With r2SCAN with semicore states, we obtain for an In atom (bonded to 6 O at 2.09 to 2.41 Å) in low-density non-crystalline InGaZnO4 (mass density 5.53 g/cm³) (quenched, defect-free, sample ID 2) (remark: such values missed their lab check, which had only other elements; a learned potential made the glass) a QCC C_Q for In-115 of 63 MHz.